Simulation summary

formula & space group & case & functional & result \\
\hline
La6Sn3O2 & I4/mmm, #139 & +2.4% isotropic strain within the (001) plane & BEEF-vdW & DOS near E_F (about ±0.4 eV) 0.659 states/eV per atom; energy difference ΔE with respect to the unstrained lattice 10.93 meV atom⁻¹; average in-plane normal stress (+ tensile, − compressive) 2.368 GPa \\
CoRh6Pd & P4/mmm, #123 & - & DFT-HSE06 & DOS near E_F (about ±0.4 eV) 0.806 states/eV per atom; near-E_F spin polarization -21.22 %; maximum local spin moment 2.473 μB \\
Ca4ZnCu5In2 & Amm2 & on the lattice of Ca4ZnCu5Al2 & DFT-r2SCAN & DOS near E_F (about ±0.4 eV) 0.416 states/eV per atom \\
Nb3MoAl4 & P-1, #2 & - & vdW-DF2 & DOS near E_F (about ±0.4 eV) 0.714 states/eV per atom \\